Compound, System, Theory, Remark, Result
reaction Rh(MeCp)* → Rh(cyclo[C(CH2)CHCHCHCH])* + H* on Rh(211) precovered with 5.6 O per nm², surface cell area 1.07 nm², optB88-vdW//rev-vdW-DF2, the same calculation in rev-vdW-DF2 missed its lab check on clean surfaces' barriers; the search may have missed a lower arrangement of the layer, activation energy from the adsorbed reactant 0.92 eV; reverse Ea relative to isolated adsorbed products 0.94 eV
"surface reaction CH₂C(CH)N_ads → CHC(CH)N_ads + H_ads on CoSi₂(110), Co/Si termination", -, rev-vdW-DF2, this method missed its lab check, activation energy from the adsorbed reactant 0.62 eV
the reaction Si2H6* → SiH3SiH2* + H* on Mo(110) precovered with 2.3 acac per nm², "1.75 nm² cell, acac: acetylacetonate", RPBE//rev-vdW-DF2, it may split as it lands; the layer has a lower arrangement that the search missed; further bonds break past the saddle, activation energy from the adsorbed reactant 0.03 eV
the reaction H2* → 2 H* on Al-terminated θ-CuAl2(001) precovered with 7.5 I per nm², 1.46 nm² cell, rev-vdW-DF2, "this method missed its lab check on clean surfaces' barriers; the surface itself rearranges; the layer rearranges into a higher form than its reference, and a lower one may exist; may include a further rebuilding of the surface", "activation energy from the adsorbed reactant 1.23 eV; reverse Ea relative to isolated adsorbed products 1.10 eV; TS energy vs. gas-phase reactant 1.16 eV; ΔEa,app (covered − clean), with gas-phase reference states 0.58 eV"
reaction Ru(EtCp)2* → Ru(EtCp)* + (EtCp)* on Al-terminated RuAl(100) precovered with 4.3 C2H5 per nm², surface cell area 1.61 nm², r2SCAN+rVV10//rev-vdW-DF2, the same calculation in rev-vdW-DF2 missed its lab check on clean surfaces' barriers; the saddle has no imaginary mode on a rigid slab; DFT didn't follow the whole path, activation energy from the adsorbed reactant 2.64 eV; TS energy vs. gas-phase reactant 1.90 eV
the reaction Al(C2H5)2F* → Al(C2H5)2* + F* on Al-terminated NiAl(100), -, rev-vdW-DF2, this method missed its lab check, activation energy from the adsorbed reactant 0.41 eV; TS energy vs. gas-phase reactant -1.71 eV
the reaction [CH3][N]1[SiH]2[N]([CH3])[C]12[CH3]* → [CH3][N]1[Si]2[N]([CH3])[C]12[CH3]* + H* on Ni(111), -, rev-vdW-DF2, this method missed its lab check; it probably has a faster way to split, activation energy from the adsorbed reactant 0.02 eV; TS energy vs. gas-phase reactant -3.59 eV
the reaction Ru(acac)2(CO)2* → Ru(acac)(CO)2* + acac* on Ru(0001) precovered with 7.5 O per nm², "1.59 nm² cell, acac: acetylacetonate", rev-vdW-DF2, "this method missed its lab check on clean surfaces' barriers; only an estimate, as no saddle converged", activation energy from the adsorbed reactant 0.88 eV
cleavage of adsorbed Si₂H₆ into 2 surface-bound SiH₃ fragments on the (111) surface of iridium already carrying 3.1 acetylacetonate groups per square nanometer, "1.61 nm² cell, acac: acetylacetonate", r2SCAN+rVV10//rev-vdW-DF2, "the same calculation in rev-vdW-DF2 missed its lab check on clean surfaces' barriers; it may split as it lands; the layer has a lower arrangement that the search missed; the layer rearranges into a higher form than its reference, and a lower one may exist; the search may have missed a lower arrangement of the layer; the path may rise further; only an estimate, as no saddle converged", activation energy from the adsorbed reactant 0.45 eV
reaction CHC* → CH* + C* on Al/Cu-terminated η2-CuAl(001) (axes b < c < a), -, r2SCAN+rVV10//rev-vdW-DF2, the same calculation in rev-vdW-DF2 missed its lab check; the surface itself rearranges, activation energy from the adsorbed reactant 1.85 eV
the reaction CH3NCHC(CH2)OH* → CH3NCHC(CH2)O* + H* on Ni/Si-terminated NiSi(010) (axes b < a < c), -, RPBE//rev-vdW-DF2, -, activation energy from the adsorbed reactant 0.37 eV; TS energy vs. gas-phase reactant -0.86 eV
the reaction Al(CH3)2Cl* → Al(CH3)Cl* + CH3* on Al-terminated Ni2Al3(10-11), -, optB88-vdW//rev-vdW-DF2, the same calculation in rev-vdW-DF2 missed its lab check, activation energy from the adsorbed reactant 0.23 eV; TS energy vs. gas-phase reactant -1.53 eV